Simulation summary

formula & symmetry & case & theory & remark & result \\
\hline
C6H4ClNO2 & P1 & - & SG4 & - & theoretical bandgap energy 3.09 eV \\
cubic TiAg2Al & Fm-3m & - & HSE06 & - & heat of formation -0.04 eV/atom \\
trigonal MgCoZn4O6 & P3 & - & SevenNet-l3i5 (machine-learned potential) & - & lowest optical phonon frequency at Γ (imaginary shown as negative) 92.40 1/cm \\
rhombohedral Y3SbO6 & R-3 & - & AM05 & - & theoretical minimum direct band gap 2.295 eV \\
rhombohedral Ti3Co3Al2 & R32 & on the lattice of Mo3Co3Al2 & HSE06 & - & theoretical bandgap energy 0.00 eV \\
rhombohedral Mo15Sn2Se19 & R-3c & -3% biaxial strain in the (0001) plane & PBEsol & - & total energy per atom referenced to zero strain 8.507 meV/atom; mean in-plane stress (negative in compression) -2.169 GPa \\
β1-Ni3Si & - & - & LDA & - & V/N 10.1 Å³/atom \\
monoclinic Mg2Co2Ga3 & C2/m & - & PBEsol & - & heat of formation -0.25 eV/atom \\
tetragonal Pt4Ag3Sn & I4/mmm & +1.2% biaxial strain in the (110) plane & r2SCAN & - & strain along the (110) plane normal -1.223 % \\
Mg2TaN3 & C2/c & -1.5% uniaxial strain along [010] & LDA & - & theoretical bandgap energy 1.56 eV \\
monoclinic Ca2Cd3Cu2 & C2/m & +1.6% biaxial strain in the (001) plane, other dimensions held & PET-OMat-S (machine-learned potential) & - & total energy per atom referenced to zero strain 3.420 meV/atom; mean in-plane stress (negative in compression) 1.467 GPa \\
rhombohedral B5P2AsSb2 & R3m & - & r2SCAN & - & unit-cell edge length a 3.456 Å; c 42.44 Å; theoretical density 4.931 g/cm3; mean nearest-neighbor separation 2.041 Å \\
monoclinic Mg2Pd2TeSeO12 & C2 & - & r2SCAN & - & electron band mass 1.90 m_e \\
cubic TeF6 & Im-3m & at 6 GPa & HSE06+D3 & doubtful & directionally averaged hole effective mass (harmonic mean) 4.544 m_e \\
chalcopyrite MgSiN2 & - & +2.4% biaxial strain in the (001) plane & LAK & - & total energy per atom referenced to zero strain 7.363 meV/atom; mean in-plane stress (negative in compression) 4.573 GPa \\
tetragonal La3O4At & P4/mmm & - & r2SCAN & doubtful & directionally averaged hole effective mass (harmonic mean) 2.170 m_e \\